Simulation summary

| Formula | Method | Remark | Nearest surface Ir distance from adsorbate Al [Å] | Shortest bond from adsorbate Al to surface Al [Å] | Nearest surface Al distance from adsorbate F [Å] | Nearest surface Ir distance from adsorbate H [Å] | Al–C bond length in the adsorbate [Å] | C–H bond length in the adsorbate [Å] |
|---|---|---|---|---|---|---|---|---|
| AlH(CH3)F adsorbate on the Al/Ir-terminated IrAl(110) facet | rev-vdW-DF2 | a bond is so stretched that an adsorbate may be little more than its pieces | 2.48 | 2.75 | 1.91 | 1.64 | 1.95 | 1.10 |